Simulation summary

[PET-OMat-S (machine-learned potential)] Mn3Cu2Cd3 in Immm: V/N = 16.1 Å³/atom